Simulation summary

Task: estimate the r²SCAN+rVV10 result for CeSbSc (I4/mmm).
Answer: plasma frequency 2.14 eV, RMS Fermi velocity 2.76 ×10⁵ m/s, interconnect figure of merit ρλ 31.8 ×10⁻¹⁶ Ω m², minimum plasma energy ħω_p 1.50 eV, plasma frequency along the direction where it is highest 2.39 eV and ρλ along the most favorable axis 25.9 ×10⁻¹⁶ Ω m²

Q: What does r²SCAN give for GeS2Y3 (Immm)?
A: The plasma frequency is 4.10 eV, the RMS Fermi velocity is 7.66 ×10⁵ m/s, the interconnect figure of merit ρλ is 22.7 ×10⁻¹⁶ Ω m², the minimum plasma energy ħω_p is 3.80 eV, the plasma frequency along the direction where it is highest is 4.38 eV and the ρλ along the most favorable axis is 20.6 ×10⁻¹⁶ Ω m².

Task: estimate the r²SCAN result for Ca2Cu4PSi3 (P4mm).
Answer: plasma frequency 4.82 eV, RMS Fermi velocity 7.35 ×10⁵ m/s, interconnect figure of merit ρλ 16.3 ×10⁻¹⁶ Ω m², minimum plasma energy ħω_p 4.06 eV, plasma frequency along the direction where it is highest 5.16 eV and ρλ along the most favorable axis 14.8 ×10⁻¹⁶ Ω m²

Q: What does r²SCAN give for B6ScTi2 (P6/mmm)?
A: The plasma frequency is 5.05 eV, the RMS Fermi velocity is 6.75 ×10⁵ m/s, the interconnect figure of merit ρλ is 13.2 ×10⁻¹⁶ Ω m², the minimum plasma energy ħω_p is 4.72 eV, the plasma frequency along the direction where it is highest is 5.21 eV and the ρλ along the most favorable axis is 12.4 ×10⁻¹⁶ Ω m².

Q: What does r²SCAN give for LaHfNbN3 (P21/m)?
A: The plasma frequency is 2.55 eV, the RMS Fermi velocity is 3.25 ×10⁵ m/s, the interconnect figure of merit ρλ is 25.5 ×10⁻¹⁶ Ω m², the minimum plasma energy ħω_p is 1.83 eV, the plasma frequency along the direction where it is highest is 3.18 eV and the ρλ along the most favorable axis is 16.3 ×10⁻¹⁶ Ω m².

Task: estimate the r²SCAN result for AgCa2Si3 (Fddd).
Answer: plasma frequency 1.65 eV, RMS Fermi velocity 3.69 ×10⁵ m/s, interconnect figure of merit ρλ 69.1 ×10⁻¹⁶ Ω m², minimum plasma energy ħω_p 1.27 eV, plasma frequency along the direction where it is highest 1.81 eV and ρλ along the most favorable axis 58.2 ×10⁻¹⁶ Ω m²

Q: What does r²SCAN give for ScHf4Zr4 (I4/mmm)?
A: The plasma frequency is 3.90 eV, the RMS Fermi velocity is 3.07 ×10⁵ m/s, the interconnect figure of merit ρλ is 10.9 ×10⁻¹⁶ Ω m², the minimum plasma energy ħω_p is 3.77 eV, the plasma frequency along the direction where it is highest is 4.16 eV and the ρλ along the most favorable axis is 9.36 ×10⁻¹⁶ Ω m².

Q: What does r²SCAN give for InNY2 (P63/mmc)?
A: The plasma frequency is 4.02 eV, the RMS Fermi velocity is 4.92 ×10⁵ m/s, the interconnect figure of merit ρλ is 15.7 ×10⁻¹⁶ Ω m², the minimum plasma energy ħω_p is 2.05 eV, the plasma frequency along the direction where it is highest is 4.70 eV and the ρλ along the most favorable axis is 11.7 ×10⁻¹⁶ Ω m².